## MgPt<sub>2</sub>Cd (P4/mmm)
r²SCAN results
average volume per atom: 16.3 Å^3/atom

## AcCl2F (P63/mmc)
optB86b-vdW results
E<sub>exf</sub> per unit area: 15.1 meV/Å^2

## Tl<sub>3</sub>SbTeSe<sub>2</sub> (P3<sub>1</sub>)
r2SCAN+rVV10 results
incompressibility: 21 GPa

## Mg6PtO8 (Cmmm)
r2SCAN with spin-orbit coupling results
VBM spin splitting (r2SCAN): 0.000 meV
r2SCAN Rashba coefficient α<sub>R</sub> at the valence band maximum: 0.00 eV Å
r²SCAN spin-splitting energy ΔE at the CBM: 0.000 meV
CBM Rashba splitting parameter calculated with r²SCAN: 0.00 eV Å
valley splitting at the valence band maximum (r2SCAN): 0.000 meV

## RbAuI2 (I-42m)
HSE results
calculated minimum direct band gap: 3.55 eV

## MnSiO<sub>3</sub> (Cc)
HSE results
calculated electronic band gap: 3.95 eV

## Ba<sub>2</sub>CuOsO<sub>6</sub> (I4/mmm)
r²SCAN results
maximum local magnetic moment: 0.78 Bohr magnetons
μ<sub>0M</sub>: 0.23 T
magnitude of the spin polarization at the Fermi level: 70 %
energy gain of the FM state over the most stable alternative spin configuration: 5 meV per magnetic atom

## KAlP2S6 (P312)
r²SCAN results
calculated electronic band gap: 2.88 eV

## Rb2NaAu3Bi2 (R-3m)
r2SCAN+rVV10 results
calculated electronic band gap: 0.73 eV

## CdHfF6 (Fm-3m)
HSE results
calculated minimum direct band gap: 8.34 eV
calculated density: 4.42 g/cc
decomposition energy ΔE<sub>d</sub> (compound minus competing phases): -45 meV per atom

## CuCoF6 (P2/c)
r2SCAN+U results
calculated density: 4.27 g/cc
decomposition energy ΔE<sub>d</sub> (compound minus competing phases): 3 meV per atom

## BaPbBeO<sub>4</sub> (Pnma)
r²SCAN results
calculated density: 6.73 g/cc
atomisation energy per atom: 5.00 eV per atom

## Li<sub>8</sub>N<sub>2</sub>Se (I4<sub>1</sub>md)
derived from r2SCAN and from the RPA on formation and cohesion (on PBE's orbitals) results
shift in formation energy E<sub>f</sub> due to the RPA correction: 0.01 eV per atom

## Ba2SnOS3 (Ama2)
HSE results
calculated electronic band gap: 3.77 eV

## TlSi<sub>2</sub>Te (P-3m1)
GGA-PBE results
average volume per atom: 28.7 Å^3/atom

## CeOsGe (P4/nmm)
r²SCAN results
E<sub>form</sub>: -0.54 eV per atom